Computed values

Q: What does HSE06 on r2SCAN geometries give for a Zn atom (bonded to 5 O at 1.88 to 2.24 Å) in amorphous InGaZnO4 (cooled at 270 K/ps) (defect-free, quenched sample 1) (remark: such values missed their lab check; a learned potential made the glass)?
A: The C_Q(⁶⁷Zn) is -24.3 MHz.

Task: estimate the DFT (r2SCAN) result for a nearest-neighbor V_O–H_i pair in quartz (silica) (space group P3221, trigonal) (defect charge +1, C1 point symmetry) (remark: further local modes may be missing).
Answer: d(H–Si) at the defect 1.465 Å and net spin magnetic moment 0 Bohr magnetons